vdW-DF-cx predicts that Ga3ZnTi12 (space group P4/mmm, no. 123) has a density of states within about 0.4 eV of the Fermi energy of 1.141 states/eV per atom.
HSE06+D3(BJ) predicts that Hf2TaSn2Se10 (space group C2/m) has a density of states within about 0.4 eV of the Fermi energy of 0.125 states/eV per atom.
r²SCAN gives the neutral V_Fe defect in IrFeCa2O6 (space group C2/m, no. 12) (cell size N_atoms = 40) (remark: not the ground state; doubtful) a density of states within about 0.4 eV of the Fermi energy of 0.222 states/eV per atom, a spin polarization P close to the Fermi level of 8.41 % and a cell spin magnetic moment of 25.89 μ_B.
r2SCAN+D3(BJ)-ATM predicts that the neutral Li_i defect in ordered PtS0.25Se1.75 (space group P3m1, no. 156) (cell size N_atoms = 36) has a density of states within about 0.4 eV of the Fermi energy of 0.277 states/eV per atom.
v2-sregTM predicts that Ru16IrCo (space group C2/m, no. 12) has a density of states within about 0.4 eV of the Fermi energy of 1.089 states/eV per atom.
HISS gives Ga5PtSc3 (space group P-62m, no. 189) a density of states within about 0.4 eV of the Fermi energy of 0.171 states/eV per atom.
r²SCAN gives NbCoPtAl (space group F222) (remark: doubtful: the average over energy may be far from the value at the Fermi level itself, and can even change the other way) a density of states within about 0.4 eV of the Fermi energy of 0.394 states/eV per atom.
HSE06 gives As substituting for Se in Ge2SSe (space group P3m1) (1 in 9) a density of states within about 0.4 eV of the Fermi energy of 0.070 states/eV per atom.
r2SCAN+D3(BJ) predicts that the Bi_Sn defect in SnGa2Ca (space group Pnma, no. 62) (substitution level 1/8) (remark: doubtful) has a density of states within about 0.4 eV of the Fermi energy of 0.246 states/eV per atom.
PBEsol gives the Cd_Ag defect in GaAg2Ba4 (space group R-3m, no. 166) (substitution level 1/8) a density of states within about 0.4 eV of the Fermi energy of 0.814 states/eV per atom.
vdW-DF2 predicts that AuSrAs (space group P-6m2, no. 187) has a density of states within about 0.4 eV of the Fermi energy of 0.205 states/eV per atom.
r2SCAN+rVV10 gives the neutral La_Pt defect in Ni6Pt2LaCaB2 (space group P6/mmm, no. 191) (cell size N_atoms = 36) a density of states within about 0.4 eV of the Fermi energy of 0.389 states/eV per atom.